Simulation summary

## LaSc2Pt4Al [R-3m]
r2SCAN results
Fermi-level density of states g(EF) in the presence of SOC: 0.49 per eV per atom
SOC-corrected cohesive energy: 5.71 eV atom⁻¹

## Sn3As2Te6 [R-3m]
r2SCAN+rVV10 results
Fermi-level density of states g(EF) in the presence of SOC: 0.03 per eV per atom

## LaScAg2Sn2 [P3m1]
r2SCAN results
Fermi-level density of states g(EF) in the presence of SOC: 0.18 per eV per atom

## Th5Fe19P12 [C2/m]
r2SCAN results
Fermi-level density of states g(EF) in the presence of SOC: 0.41 per eV per atom

## CrTeS [R-3m]
r2SCAN+rVV10 results
Fermi-level density of states g(EF) in the presence of SOC: 0.36 per eV per atom

## Mg14CrBi [Amm2]
r2SCAN results
Fermi-level density of states g(EF) in the presence of SOC: 0.36 per eV per atom

## Sr5Pt2In [I4/mcm]
r2SCAN results
Fermi-level density of states g(EF) in the presence of SOC: 0.36 per eV per atom

## TiNbSn4 [I4/mcm]
r2SCAN results
Fermi-level density of states g(EF) in the presence of SOC: 0.64 per eV per atom

## LiPb2OsO6 [P2_1/c]
r2SCAN results
Fermi-level density of states g(EF) in the presence of SOC: 0.30 per eV per atom

## Pd4Au3In [I4/mmm]
r2SCAN results
Fermi-level density of states g(EF) in the presence of SOC: 0.18 per eV per atom

## Ni5Pt7 [Pmm2]
r2SCAN results
Fermi-level density of states g(EF) in the presence of SOC: 0.67 per eV per atom
SOC-corrected cohesive energy: 4.99 eV atom⁻¹

## FePt3Sb8 [P2/m]
r2SCAN results
Fermi-level density of states g(EF) in the presence of SOC: 0.20 per eV per atom